Calculated properties

gallium-doped cubic-phase ZnS (F-43m) (Ga on 3.12% of Zn sites, 8.0×10²⁰ Ga atoms per cm³) (periodically repeated neutral dopants, lattice constants fixed at the undoped r2SCAN values, no SOC) was studied in r²SCAN (remark: not checked against measurements; its carriers are neither clearly free nor bound), where its mean energy of the minority-spin Ga s level in the conduction band (above the valence band edge) equals 3.12 eV, its bottom of the minority-spin Ga s level in the conduction band (above the valence band edge) equals 3.02 eV, its top of the minority-spin Ga s level in the conduction band (above the valence band edge) equals 3.17 eV, its filling of the minority-spin Ga s level in the conduction band equals 0.0 % and its share on Ga of the minority-spin Ga s level in the conduction band equals 38 %.